## LaFeNi₄ (P6̄m2, hexagonal), +2.4% (112̄0) biaxial strain, out-of-plane dimension fixed
GGA-PBEsol results
remark: doubtful
strain-induced change in total energy: 15.97 meV atom⁻¹

## ordered GaTe₀.₁₂₅Se₀.₈₇₅ (P3m1, trigonal), -2.4% (0001) biaxial strain, out-of-plane dimension fixed
PBE+D3(BJ) results
average nearest-neighbor distance: 2.461 Å
shortest Te–X distance (X in the first shell): 2.590 Å
longest Te bond length in the first coordination shell: 2.590 Å